Computed values

compound & symmetry & case & functional & remark & work function φ [eV] \\
\hline
PdCu$_{4}$ & No. 12 & (010)-oriented surface, film 3.7 angstroms in thickness & hybrid DFT (HSE06) & doubtful: the k-mesh, or the interpolation on it, may be too coarse & 4.65 \\
TiRh & - & (001) film, about 8 Å thick & hybrid DFT (HSE06) & - & 4.50 \\
PtAg$_{3}$Zn$_{4}$ & No. 123 & (110)-oriented surface, film 10.2 angstroms in thickness & optPBE-vdW & - & 4.75 \\
Cu$_{8}$Ge & No. 139 & (100)-oriented surface, film 3.8 angstroms in thickness & r2SCAN+SOC & - & 4.16 \\
scandium oxyiodide (ScOI) & - & N substitutional on O (N$_{O}$) (site 2 of 2) in a sheet, substitution level 1/8 & r2SCAN+D3(BJ)-ATM & doubtful & 6.26 \\
MgRhZn & - & (001) surface slab, thickness ≈ 14 Å, indices referred to the ordered cell, In substituted for the outermost Mg & DFT-PBEsol & - & 4.21 \\
ordered Hf$_{0.2}$Zr$_{0.4}$Ti$_{0.4}$N & No. 71 & (001)-oriented surface, film 15.6 angstroms in thickness & SCAN+rVV10 & - & 3.43 \\
LiH2N & - & neutral Li vacancy in a sheet, 48-atom cell & DFT-PBEsol & - & 4.64 \\
Al$_{4}$Si & No. 87 & (001)-oriented surface, film 14.1 angstroms in thickness & DFT-PBEsol & - & 4.27 \\
FePd3 & R-3m & (11-20) surface, 8.2 Å film & MS-PBEl & - & 4.40 \\
Hf$_{4}$NbC$_{5}$ & No. 87 & (100)-oriented surface, film 7.2 angstroms in thickness & r2SCAN+SOC & - & 3.23 \\
Hf$_{2}$Ta$_{3}$ & - & (001) surface slab, ~9 Å slab cut parallel to the {433} planes of the cubic parent structure & WC & - & 3.48 \\
Y$_{3}$PSb$_{2}$ & No. 139 & (001)-oriented surface, film 8.9 angstroms in thickness & DFT (r2SCAN) & - & 4.20 \\
Au$_{4}$CuGa$_{2}$ & No. 55 & (110)-oriented surface, film 10.9 angstroms in thickness & r2SCAN+SOC & - & 4.87 \\
Au$_{8}$Ag$_{3}$ & - & (100) surface slab, ~13 Å thick ({510} of the parent cubic lattice), outermost Au replaced by Hg & DFT (r2SCAN) & - & 4.61 \\
WCr$_{2}$ & No. 139 & (001)-oriented surface, film 13.2 angstroms in thickness & DFT-PBEsol & - & 3.86 \\
BaAg2InSe4 & I-42m & (100) surface, 3.6 Å film & DFT (r2SCAN) & - & 5.99 \\
MnP-type rhodium monoarsenide & - & (100)-oriented surface, film 5.6 angstroms in thickness & hybrid DFT (HSE06) & - & 5.05 \\
Cr$_{2}$Rh$_{5}$ & No. 15 & (001)-oriented surface, film 6.7 angstroms in thickness & DFT (r2SCAN) & doubtful & 4.35 \\
Ni3P & - & (001) film, about 10 Å thick, with Cu for the outermost Ni & DFT-PBEsol & - & 3.89 \\
Sc$_{5}$Ru$_{4}$Rh & No. 123 & (110)-oriented surface, film 9.0 angstroms in thickness & r2SCAN+SOC & - & 4.01 \\
Ti2Co2Al & P4/mbm & (100) surface, 13.5 Å film & vdW-DF3-opt2 & - & 3.99 \\
Ag$_{2}$Cu$_{5}$ & No. 166 & (0001)-oriented surface, film 14.8 angstroms in thickness & vdW-DF-cx & doubtful & 4.60 \\
Y$_{2}$SnN & No. 166 & (11-20)-oriented surface, film 7.0 angstroms in thickness & DFT (LDA) & - & 3.32 \\
HRhS$_{2}$ & - & P substitutional on S (P$_{S}$) (4-fold site) in a sheet, substitution level 1/16 & vdW-DF3-opt2 & doubtful & 5.58 \\
Ru$_{3}$Pt$_{2}$Ag & No. 8 & (010)-oriented surface, film 5.4 angstroms in thickness & mBEEF & - & 4.96 \\
MoCu & P4/mmm & (110) surface, 5.4 Å film & DFT (LDA) & - & 4.71 \\
Co$_{4}$Zn & No. 87 & (110)-oriented surface, film 11.8 angstroms in thickness & HISS & doubtful: the cells may be in different spin or electronic states, so their differences needn't come from the stated change & 4.21 \\
PtSeTe & No. 11 & (010)-oriented surface, film 3.9 angstroms in thickness & DFT-PBEsol & - & 4.29 \\
Ag2RhCl6 & R-3, rhombohedral & atomically thin sheet, number of layers: 1 & r2SCAN+D3(BJ)-ATM+SOC & - & 6.98 \\
YZrCo$_{2}$ & No. 123 & (110)-oriented surface, film 4.5 angstroms in thickness & DFT-PBEsol & - & 3.34 \\
V$_{5}$Si & No. 65 & (010)-oriented surface, film 12.2 angstroms in thickness & DFT-PBEsol & - & 5.11 \\